DFT results

* Pb₂CdSeTe₂ [C2/m, No. 12]: r2SCAN harmonic mean of the directional hole effective masses 0.253 mₑ
* hexagonal LiO [P63/mmc], Be substituting for Li (site 2 of 2), 1 in 16: PBEsol+SOC total magnetic moment per cell 1 μB, largest on-site spin moment 0.372 μB, maximum absolute site-resolved orbital moment m_orb 0.002 μB